Simulation summary

the reaction CH3OH* → CH3O* + H* on Ru(10-15) precovered with 2.4 Me-amd per nm², 1.69 nm² cell, Me-amd: N,N'-dimethylacetamidinate by harmonic transition-state theory on rev-vdW-DF2 (remark: this method missed its lab check on clean surfaces' barriers; any barrier to entering the layer is left out) → log10 of the reactive sticking probability at 300 °C, assuming no blocking by the layer -1.7
dissociation step *RhCl(CO)2 → *RhCl(CO) + *CO on Cl/Rh(211) with 5.6 Cl atoms per nm² already on the surface, slab cell with a surface area of 1.07 nm² by harmonic transition-state theory on rev-vdW-DF2 (remark: this method missed its lab check on clean surfaces' barriers; the layer rearranges into a higher form than its reference, and a lower one may exist; any barrier to entering the layer is left out; may be too fast, as any rise to the separated fragments isn't counted) → log10 of the reactive sticking probability at 300 °C, assuming no blocking by the layer 0.0
reaction Co(acac)2* → Co(CH3C(O)CHC(CH2)O)(acac)* + H* on Co/Si-terminated CoSi(100) precovered with 14.1 Si per nm², 1.56 nm² cell, acac: acetylacetonate by harmonic transition-state theory on RPBE//rev-vdW-DF2 (remark: the surface itself rearranges; may be too fast, as any rise to the separated fragments isn't counted) → log10 γ at 300 °C, γ = reaction probability per gas-surface collision -21.0
reaction Ir(EtCp)(chd)* → Ir(chd)* + (EtCp)* on Ir(111) precovered with 7.4 O per nm², 1.61 nm² cell, chd: 1,3-cyclohexadiene by harmonic transition-state theory on rev-vdW-DF2 (remark: this method missed its lab check on clean surfaces' barriers; any barrier to entering the layer is left out; only an estimate, as no saddle converged; may be too fast, as any rise to the separated fragments isn't counted) → log10 of the reactive sticking probability at 300 °C, assuming no blocking by the layer -2.3
the reaction CH3CH2I* → C2H5* + I* on Mo(110) precovered with 4.5 N(CH3)2 per nm², 1.12 nm² cell by harmonic transition-state theory on rev-vdW-DF2 (remark: this method missed its lab check on clean surfaces' barriers; the layer rearranges into a higher form than its reference, and a lower one may exist; the barrier may be too low, as DFT didn't follow the whole path; any barrier to entering the layer is left out) → log10 of the reactive sticking probability at 300 °C, assuming no blocking by the layer 0.0
reaction Cu(dmap)2* → Cu(dmap)* + dmap* on Al-terminated θ-CuAl2(001) precovered with 16.4 H per nm², 1.83 nm² cell, dmap: 1-dimethylamino-2-propoxide by harmonic transition-state theory on optB88-vdW//rev-vdW-DF2 (remark: the same calculation in rev-vdW-DF2 missed its lab check on clean surfaces' barriers; the surface itself rearranges; the layer rearranges into a higher form than its reference, and a lower one may exist; may include a further rebuilding of the surface; may be too fast, as any rise to the separated fragments isn't counted) → log10 of the reactive sticking probability at 300 °C, assuming no blocking by the layer 0.0